- Sn$_{4}$GaInK$_{2}$ (Cc), temperature: 300: r²SCAN lattice thermal conductivity in its best direction at 300 K by the Boltzmann equation in r2SCAN 1.33 W/(m K), mean lattice thermal conductivity with one isotope of each element at 300 K by the Boltzmann equation in r2SCAN 1.21 W/(m K), share of the heat-carrying phonons' scattering that is by four-phonon collisions at 300 K by the Boltzmann equation in r2SCAN 10.0 %, free path beyond which half of the heat is carried at 300 K by the Boltzmann equation in r2SCAN 60.4 nm, lattice thermal conductivity along a at 300 K by the Boltzmann equation in r2SCAN 1.33 W/(m K), lattice thermal conductivity along b at 300 K by the Boltzmann equation in r2SCAN 1.18 W/(m K)